At the DFT-r2SCAN level, Ca$_2$LaCu$_2$GaO$_7$ in Ima2, no. 46 shows a ⟨μ$_{spin}$(Cu)⟩ including induced moments of 0.64 μB.
According to DFT-r2SCAN, Gd$_2$Mn$_2$O$_5$S$_2$ in I4/mmm, no. 139 has a ⟨μ$_{spin}$(Gd)⟩ including induced moments of 6.99 μB and a ⟨μ$_{spin}$(Mn)⟩ including induced moments of 2.75 μB.